Simulation summary

crystal  space group  system  functional  mean NN distance [Å]  slab thickness between the outermost nuclei [Å]  minimum distance between any two atoms [Å]
(010) orthorhombic Al2Ni2Ru3Ti3 surface  #38  8.3 Å thick film  DFT-r2SCAN  2.514  6.415  2.456
low cristobalite (silicon(IV) oxide)  -  (001) slab, 8.8 Å thick film  DFT-HSE06  1.578  8.012  1.509